Calculated properties

DFT (r2SCAN) predicts that Ga5Ag5Ba2 (Amm2) has a 5p orbital population per Ba atom (occupied states) of 6.0, an occupied Ba 5p band center relative to the Fermi level of -14.07 eV, a 4d orbital population per Ag atom (occupied states) of 9.8, an occupied Ag 4d band center relative to the Fermi level of -5.28 eV, a 4s orbital population per Ga atom (occupied states) of 1.2 and an occupied Ga 4s band center relative to the Fermi level of -6.55 eV.
r2SCAN+rVV10 gives Rb2TlTeSe (P21/m) a spectral position of the reflectivity minimum of 670 nm and a reflectance at the dip of 15 %.
DFT (r2SCAN) gives AlZnCu2Pt2Ti2 (P-4m2) an imaginary part of the interband dielectric function at 3 eV of 11 and an imaginary part of the interband dielectric function at 5 eV of 10.
DFT (r2SCAN) gives Pt6Pd6Sr (Immm) a formation enthalpy of -0.2 eV atom⁻¹.
r2SCAN+U predicts that TiWP3O12 (R3c) has an average Bader charge of Ti of 2.54 e, an average Bader charge of W of 3.07 e, an average Bader charge of P of 3.92 e and an average Bader charge of O of -1.45 e.
DFT (r2SCAN) predicts that Fe17La2C2 (C2/m) has a density of states at the Fermi level of 0.53 per eV per atom.
DFT (r2SCAN) gives RbHSO4 (P21/c) an elastic constant C11 of 43.4 GPa, an elastic constant C12 of 15.2 GPa, an elastic constant C13 of 11.8 GPa, an elastic constant C22 of 36.6 GPa, an elastic constant C23 of 19.7 GPa and an elastic constant C33 of 29.0 GPa.
r2SCAN+U gives Pu4RbO12 (P-1) a formation enthalpy of -2.6 eV atom⁻¹.
hybrid DFT (HSE06) gives InCsSb (C2/m) a theoretical direct gap Eg^dir of 0.80 eV, a theoretical band gap with SOC of 0.49 eV and a theoretical min. direct gap (incl. SOC) of 0.72 eV.
DFT (r2SCAN) predicts that Pd6AgYO8 (Pm-3) has a K0 of 188 GPa.
DFT (r2SCAN) gives PuZnF6 (Fm-3m) an electron DOS effective mass of 14 mₑ, a Nc at 300 K of 1.3e+21 per cm³, a separation between the lowest conduction band and the next one of the same spin of 0.00 eV, a valence-band density-of-states effective mass of 38 mₑ, an effective density of states in the valence band at 300 K of 5.9e+21 per cm³ and an energy offset ΔE to the next same-spin valence band of 0.24 eV.
hybrid DFT (HSE06) gives C12H8Cl2MnN4 (P21/c) a theoretical direct gap Eg^dir of 3.21 eV.